Calculated properties

When ordered BeSiSb0.125As0.375P1.5 (space group C2, no. 5) is calculated with HSE, the net spin moment is 0.00 μB per atom.

When Ca3Cu12RhSn16O48 (space group P1, no. 1) is calculated with HSE, the mass per unit volume is 6.76 g/cm³ and the formation energy with respect to competing phases is 56 meV atom⁻¹.

When Ca3(BO3)2 (space group R-3c) is calculated with r²SCAN, the surface oxygen vacancy formation energy is 6.43 eV.

We ran HSE06+D3 on ZnWN2 (space group P63mc) and found that its average volume per atom is 10.2 Å³ per atom.

When Sc7W12TcO48 (space group P1) is calculated with r²SCAN, the mass per unit volume is 4.53 g/cm³, the formation energy with respect to competing phases is 15 meV atom⁻¹ and the E_coh per atom is 6.61 eV/atom.

We ran r²SCAN on the (10-11) surface of Hf2NiAl3 (space group P63/mmc) and found that its surface energy σ is 2.01 J m-2.

When ordered Hg0.8Cd0.2Se (space group I-4m2, no. 119) is calculated with r²SCAN+rVV10, the formation enthalpy is -0.33 eV/atom.

We ran r²SCAN on Ba2NiWO6 (space group Fm-3m, no. 225) and found that its net spin moment is 0.00 μB per atom.